Computed values

Formula  Case  Functional  Remark  Lowest segregation energy relative to the same kind of site in bulk RuAl (negative if bound) [eV]
Cl substituting for Al at the Σ3 (112)[1-10] symmetric tilt grain boundary in CsCl-type RuAl  boundary loaded with 1.15 solute atoms per nm²  RPBE  not checked against measurements  -0.93